Calculated properties

1. SiCl₂I₂ + HI → SiClI₃ + HCl TS (protolysis, gas phase), reaction path with spin multiplicity 1: ωB97X-D3(BJ) H-Cl distance (forming bond) 1.42 Å, H-Cl Mayer bond order (forming bond) 0.64
2. the transition state of the gas-phase silylation Ni(tmeda)Cl2 + SiH2Cl2 → Ni(SiHCl2)(tmeda)Cl + HCl, singlet path; tmeda: tetramethylethylenediamine: ωB97X-D3(BJ) (remark: spin-contaminated) H-Cl distance (forming bond) 1.75 Å, H-Cl Mayer bond order (forming bond) 0.32
3. pre-reaction complex of the gas-phase protolysis InCl₃ + (CH₃)₃CNH₂ → In((CH₃)₃CNH)Cl₂ + HCl, calculated as a singlet: ωB97X-D3(BJ) H-Cl distance (bond that the reaction forms) 3.03 Å, H-Cl Mayer bond order (bond that the reaction forms) 0.00
4. reaction RhCl₃(g) + SiH₂Cl₂(g) → Rh(SiHCl₂)Cl₂(g) + HCl(g): ωB97X-D3(BJ) H-Cl distance (new bond in the second product) 1.28 Å, H-Cl Mayer bond order (new bond in the second product) 0.99